First-principles data

monoclinic Al$_{2}$Se$_{3}$ in No. 9, Te at the Se position (site 1 of 3), 1-in-18 replacement; PBE+D3(BJ) (remark: doubtful: it includes the strain energy of another functional's geometry); substitution energy: 0.75 eV
VNbO4 in I-4m2, (100) surface, 5.8 Å film; DFT (r2SCAN) (remark: doubtful); density of states within about 0.2 eV of the Fermi level: 0.150 states/eV per atom; spin polarisation near the Fermi level: 39.19 %
C15 ZrMo$_{2}$ in No. 227, neutral antisite Mo on the Zr sublattice, in the molybdenum-rich limit, using a cell of 24 atoms; PET-OMAD-S (machine-learned potential); formation energy: 1.16 eV
4H-SnS$_{2}$, 2D sheet, thickness 1 layer; hybrid DFT (HSE06); ionization energy: 7.39 eV; vs expt.: SnS2 (P-3m1): ionisation energy = 6.54 eV
monoclinic CuGaBr$_{4}$ in No. 10, 2D sheet, 2-layer; DFT (r2SCAN); electron affinity: 4.85 eV
NbO in Pm-3m, (110) surface, 6.9 Å film; DFT (LDA); density of states within about 0.2 eV of the Fermi level: 0.749 states/eV per atom
monoclinic Mg$_{4}$PdZn(100) surface in No. 12, 15.1 Å thick; DFT-PBEsol; density of states within about 0.2 eV of the Fermi level: 0.304 states/eV per atom
rhombohedral CdHgZn$_{3}$S$_{5}$(11$\bar{2}$0) surface in No. 160, 7.8 Å thick; DFT-PBE (remark: doubtful: it includes the strain energy of another functional's geometry); surface energy: 0.32 J/m2
trigonal H$_{2}$NiO$_{2}$ in No. 164, Cu at the Ni position, 1-in-9 replacement; LDA+U (remark: doubtful); calculated widest gap near the Fermi level: 2.098 eV; calculated gap between filled and empty levels: 0.000 eV; vs expt.: H2NiO2 (P-3m1): optical gap = 3.7 eV (approximate, p-type, discharged electrode material, optical absorption)
delta-TiH2 in Fm-3m, (110) surface, 6.2 Å film; PET-OMAD-S (machine-learned potential); surface energy: 1.77 J/m2
AlBN2, sheet; HSEsol; calculated band gap: 4.61 eV
monoclinic Ru$_{2}$NiPt$_{3}$Al$_{6}$ in No. 8; DFT (r2SCAN); formation energy: -0.93 eV/atom